Computed values

crystal, symmetry, method, vibrational free energy (50 K) [meV/atom], vibrational free energy (100 K) [meV/atom], vibrational free energy (200 K) [meV/atom], vibrational free energy (298 K) [meV/atom], vibrational free energy (600 K) [meV/atom], vibrational free energy (1000 K) [meV/atom]
lithium niobate-type zinc metagermanate, -, r2SCAN meta-GGA, 71, 70, 62, 48, -31, -191
hcp zinc, -, r2SCAN meta-GGA, 22, 17, -9, -45, -201, -469
8H-barium manganite, "P6_3/mmc, #194", r²SCAN+U, 63, 61, 50, 32, -59, -237
Na5TaO5, "C2/c, #15", r2SCAN meta-GGA, 56, 54, 43, 24, -73, -259
La3O4Br, "Cmcm, #63", r2SCAN meta-GGA, 43, 40, 23, -3, -122, -339
SrCaSn2O6, Pmn21, r2SCAN meta-GGA, 60, 59, 49, 31, -60, -238
plutonium hexaboride (PuB6), "Pm-3m, #221", r2SCAN meta-GGA, 113, 112, 105, 94, 34, -94
BaSrAs4, "Pm, #6", r²SCAN+rVV10, 23, 17, -8, -44, -200, -466
Cu2HgSiS4, "I-42m, #121", r2SCAN meta-GGA, 40, 35, 17, -12, -139, -367
Tm2CdS4, Fd-3m, r2SCAN meta-GGA, 33, 29, 10, -20, -153, -389
Cs2KFeF6, "Fm-3m, #225", r²SCAN+U, 36, 32, 12, -18, -152, -388
MnFe3Al4, P4/mmm, r2SCAN meta-GGA, 46, 45, 34, 14, -87, -280
BiScTe3, "R3m, #160", r²SCAN+rVV10, 19, 11, -18, -60, -230, -516
MgTiIr2, "Fm-3m, #225", r2SCAN meta-GGA, 40, 37, 23, -2, -118, -331
BaNd2PtO5, "P4/mbm, #127", r2SCAN meta-GGA, 49, 47, 32, 8, -103, -308
La3SiN4F, "Pnma, #62", r2SCAN meta-GGA, 61, 59, 46, 26, -73, -260
BaSrAg2Se2F2, "P4mm, #99", r2SCAN meta-GGA, 24, 18, -8, -44, -200, -466
Ca(N2H4)2(BH4)2, C2/m, r²SCAN+rVV10, 228, 227, 222, 212, 165, 67
KCu(CO3)F, "Pmc2_1, #26", r2SCAN meta-GGA, 83, 81, 69, 50, -41, -215
ErCu3O2(SeO3)2Cl, Pmmn, r2SCAN meta-GGA, 61, 59, 46, 25, -75, -263
BaAg2SiSeS3, "P1, #1", r2SCAN meta-GGA, 32, 26, 2, -32, -180, -433
PrCu2Si2, "I4/mmm, #139", r2SCAN meta-GGA, 37, 34, 19, -8, -129, -349
Ta4BTe8, "Pbam, #55", r²SCAN+rVV10, 30, 24, 1, -33, -179, -433
cotunnite-type lead dibromide, "Pnma, #62", r²SCAN+rVV10, 13, 3, -33, -81, -272, -587
Rb2AgVS4, "Fddd, #70", r²SCAN+rVV10, 32, 26, 3, -31, -177, -429
CdAl4As4Se, "R3m, #160", r2SCAN meta-GGA, 39, 36, 19, -7, -130, -351
Gd6WO12, "R-3, #148", r2SCAN meta-GGA, 58, 55, 44, 25, -73, -258
TiCuSi, "Pnma, #62", r2SCAN meta-GGA, 46, 44, 32, 12, -93, -290
CsLiSeO4, "P31c, #159", r2SCAN meta-GGA, 65, 61, 46, 23, -84, -280
Ba5Zn2(BO3)4F2, "C2/c, #15", r2SCAN meta-GGA, 76, 74, 61, 41, -56, -237
Ca2LaNbO6, "R3, #146", r2SCAN meta-GGA, 58, 57, 47, 28, -65, -245
Ca2ZrTiSi2O10, "P-1, #2", r2SCAN meta-GGA, 79, 78, 71, 57, -19, -174